monoclinic LiAgCuS₂ in C2/m | SevenNet-0 (machine-learned potential) | formation enthalpy -0.27 eV/atom
Cs3Rb5O4 in Cm, Cm order with 42% unlike pairs | PBEsol | formation enthalpy -1.02 eV/atom
indium(III) antimonide-I | PET-MAD-S 1.6 (machine-learned potential) | formation enthalpy -0.24 eV/atom; vs measured: formation enthalpy = -7.44 kcal/mol (298 K)
monoclinic ordered PbS₀.₃₇₅Se₀.₆₂₅ in P2/m | MACE-MPA-0 (machine-learned potential) | formation enthalpy -0.56 eV/atom